Computed values

With r2SCAN, we obtain for V3Mo3Al (P-1) a volume per atom of 14.5 Å3/atom. With r2SCAN, we obtain for cubic GaZnTi6 (Pm-3, #200) a volume per atom of 16.1 Å3/atom. With PBEsol, we obtain for monoclinic Ga4W2Ta (C2/m, #12) a volume per atom of 15.3 Å3/atom. Calculations on Pt2NiAl3 (P4/mmm) with PBEsol yield a volume per atom of 13.5 Å3/atom. With r²SCAN+D3(BJ), we obtain for orthorhombic Ru2Si (Pnma, #62) a volume per atom of 12.8 Å3/atom. With PET-MAD-S 1.6 (machine-learned potential), we obtain for tetragonal BaSr2BN3 (P4/mmm, #123) a volume per atom of 18.9 Å3/atom. Calculations on orthorhombic Pt3Pd5W (Imm2, #44) with PET-OMAD-S (machine-learned potential) yield a volume per atom of 14.7 Å3/atom. With r2SCAN, we obtain for orthorhombic Cd2Zn2STe3 (Cmm2, #35) a volume per atom of 29.2 Å3/atom.